Simulation summary

amorphous InGaZnO4, Ga atom (bonded to 5 O; to 4 O without the defect; 2.32 Å from the defect) at interstitial H (charge +1; as a hydroxyl; nearest metals Ga at 2.3 Å, Zn at 2.6 Å, In at 2.8 Å, In at 2.9 Å and In at 3.0 Å)
functional: LAK on r2SCAN geometries
remark: such values missed their lab check; a learned potential made the glass; includes a lasting rearrangement of the glass
C_Q(⁷¹Ga): -17.4 MHz